Computed values

r2SCAN+rVV10 shifted to the HSE06 gap gives AuCl8H2Tl (space group P-1) a refractive index at long wavelengths of 1.92, an electronic permittivity of 3.70, a refractive index at 589 nm of 2.01, a birefringence at long wavelengths of 0.313, a birefringence at 589 nm of 0.377 and a Abbe number of 13.

r2SCAN gives the niobium iron arsenide NbFeAs (space group F-43m) a nearest neighbours (Fe–As) of 2.45 Å and a nearest neighbours (Nb–Fe) of 2.45 Å.

r2SCAN+U+rVV10 gives cobalt dioxide (CoO2) (space group C2/m) a bulk modulus of 80 GPa.

r2SCAN predicts that the Mg-Au-Al compound MgAuAl (space group Pnma) has a states at the Fermi level per eV per atom of its element (Au 5d) of 0.073 and a states at the Fermi level per eV per atom of its element (Al 3p) of 0.51.

r2SCAN+rVV10 gives C4H6Cl4Cu4N4 (space group P2_1/c) a mean electron effective mass of 7.20 m_e.

r2SCAN+rVV10 predicts that ordered Cs0.5Li0.5DyS2 (space group Cmcm) has an electron density of states mass of 0.68 m_e, an effective density of conduction states at 300 K of 1.4e+19 per cm³, a distance to the next conduction band of 0.04 eV, a hole mass of 1.5 m_e, a hole density of states mass of 3.1 m_e and an effective density of valence states at 300 K of 1.4e+20 per cm³.

r2SCAN gives KLiPu2S4 (space group Cmcm) a site moments (Pu) of 4.72 μB.

r2SCAN predicts that the Ba-Sr-Ag compound BaSrAg (space group C2/m) has a states at the Fermi level per eV per atom of its element (Ba 5d) of 1.20, a states at the Fermi level per eV per atom of its element (Sr 4d) of 0.93 and a states at the Fermi level per eV per atom of its element (Ag 4d) of 0.039.

r2SCAN+rVV10 gives C2H8N5O3P (space group P21/c) a calculated least direct gap of 4.44 eV.

HSE06 predicts that AuBaLaSSe2 (space group Cmcm) has a calculated least direct gap of 2.30 eV, a calculated band gap with spin-orbit coupling of 2.07 eV and a calculated least direct gap with spin-orbit coupling of 2.24 eV.

r2SCAN predicts that the Hf-Fe-Co compound Hf2FeCo (space group Fm-3m) has an interband ε2 (3 eV) of 17 and an interband ε2 (5 eV) of 11.

r2SCAN predicts that the Y-Zn compound YZn4 (space group I4/mmm) has a formation energy of -0.28 eV/atom.

r2SCAN predicts that the lithium barium copper phosphide LiBaCu2P2 (space group P-3m1) has a mean Bader charge (Li) of 0.86 e, a mean Bader charge (Ba) of 1.25 e, a mean Bader charge (Cu) of 0.09 e and a mean Bader charge (P) of -1.15 e.

r2SCAN gives Na2AgPbF8 (space group Cmmm) a formation energy of -2.23 eV/atom.

r2SCAN + spin-orbit coupling predicts that MnRh14Cu (space group P4/mmm) has a magnetic anisotropy constant of -0.57 MJ/m³, a magnetic anisotropy energy of -0.77 meV per magnetic atom and a spin magnetisation of 0.08 T.

r2SCAN gives the Sc-Co-Ni compound Sc2CoNi3 (space group P6_3/mmc) a field gradient Vzz (Sc) of -0.30 ×10²¹ V/m², a field gradient's asymmetry (Sc) of 0.13, a quadrupole coupling size (Sc) of 1.58 MHz, a highest NQR line (Sc) of 0.337 MHz, a field gradient Vzz (Co) of 4.26 ×10²¹ V/m² and a field gradient's asymmetry (Co) of 0.78.